{"compound": "Gd2S3-type Y2O3", "space_group": "Pnma", "method": "r2SCAN", "electronic permittivity": 4.39, "ionic permittivity": 20.2, "refractive index": 2.10, "birefringence": 0.059, "reflectance below the gap": 0.125, "electronic polarisability [Å³ per formula unit]": 8.11, "experimental value": "Y2O3 (Ia-3): electronic permittivity 3.64, refractive index 1.9 (infrared material)"}
{"compound": "BeSe", "space_group": "P4₂/mnm", "system": "n-type conduction", "method": "r²SCAN with spin–orbit coupling", "Seebeck coefficient at 600 K (doping 1e+18 per cm³) [μV/K]": -541, "Seebeck coefficient at 600 K (doping 1e+19 per cm³) [μV/K]": -344, "Seebeck coefficient at 600 K (doping 1e+20 per cm³) [μV/K]": -161, "Seebeck coefficient at 600 K (doping 1e+21 per cm³) [μV/K]": -62}